r2SCAN on HSE06 geometries gives a Ga_As-S_As pair in GaAs (charge 0, spin 1/2, about C1 symmetry, nucleus: As with 4 Ga at 2.45 to 2.51 Å, 3.95 Å from the atom with the most spin) (remark: sensitive to the k-mesh; the isotropic part lacks core polarization; in a test radical the isotropic part was over 25% off the all-electron value) an isotropic ⁷⁵As hyperfine coupling a of 68.9 MHz and an axial ⁷⁵As hyperfine coupling b (A∥ = a + 2b) of 22.9 MHz.